Simulation summary

With r²SCAN, we obtain for the (10-10) surface of Sc3PdPt2In3 [P-62m] (ending in ScPdIn over In) a WF of 4.1 eV.
With r2SCAN+rVV10, we obtain for Ta₃TeBr₇ [#8] an exfoliation energy of 14.2 meV/Å^2, an E_exf of 57 meV atom⁻¹, a vacuum potential jump across the isolated layer of 0.57 eV, a layer thickness d (between outermost atomic centres) of 3.85 Å and a lattice strain on going from bulk to free-standing monolayer of 0.0 %.
Calculations on a statistically disordered mixed crystal of ZnTi₀.₂₅Ge₀.₇₅O₃ [#148] with HSE06 yield a calculated band gap with SOC of 4.74 eV, a calculated smallest valence-to-conduction band separation at the same k-point of 4.98 eV and a calculated bowing parameter b of the energy gap of -0.47 eV.
Calculations on a vanadium-on-Zn substitution in ZnCd₃Te₄ [#215] with r2SCAN+rVV10 with HSE06 band edges yield a zero-phonon line for electron capture in charge state +1 of 0.87 eV, a Franck–Condon relaxation energy on electron trapping by the +1 charge state of 0.25 eV, a mean energy of the phonons coupled to electron capture by a center of charge +1 of 15 meV, a lower-bound estimate of the Huang–Rhys parameter S for electron trapping in charge state +1 of 16.2, a classical NMP barrier (e⁻ capture, initial charge state +1) of 0.39 eV and a photoluminescence peak energy for radiative recombination of a conduction-band electron with the defect in charge state +1 of 0.62 eV.
Calculations on a Li-on-Be substitution in BeHgSe₂ [#122] with r2SCAN with HSE06 band edges (remark: further charges may be stable) yield an ε(-/+) − E_v of 0.08 eV and an E_c − ε(-/+) of 1.78 eV.
Calculations on the (110) surface plane of spinel zinc iron oxide [#227] (terminated by a half-occupied layer of O over a half-occupied layer of Fe, a half-occupied layer of O and ZnFeO₂) with r2SCAN+U yield an outward relaxation of surface O atoms relative to the slab center of -0.05 Å.
Calculations on Ti on Al's site in AgAlSiSe4 [I-4] (in the growth that favours it most) with r2SCAN+rVV10 with HSE06 band edges yield a ΔE_f(q = +1) with the Fermi energy at the VBM of 0.09 eV, a ΔE_f(q = 0) with the Fermi energy at the VBM of 1.11 eV, a ΔE_f(q = -1) with the Fermi energy at the VBM of 3.21 eV and a ΔE_f(q = -2) with the Fermi energy at the VBM of 6.76 eV.
With r2SCAN+rVV10, we obtain for NdTe₂Se [#63] an interlayer spacing in the crystal of 12.70 Å and a min. interlayer contact length of 4.31 Å.
Calculations on a statistically disordered mixed crystal of Cu₂Hg₀.₂₅Co₀.₇₅SnS₄ [#121] with r²SCAN yield a volume per atom of 20 Å³ per atom.
With r²SCAN, we obtain for a neutral missing B atom in cubic boron monophosphide (at the B-rich extreme) a defect formation enthalpy ΔH_f of 4.3 eV.
Calculations on AlGaCu₂Se₂S₂ [#5] with r2SCAN with HSE06 band edges yield a p-type pinning level above the valence band edge of -0.17 eV and an E_C − E_F at the n-type dopability limit of 0.90 eV.
With r2SCAN with HSE06 band edges, we obtain for a missing O atom in cubic zirconium oxide sulfide (remark: further charges may be stable) a luminescence band width at 300 K for capture of an electron by the defect with charge +2 of 0.41 eV.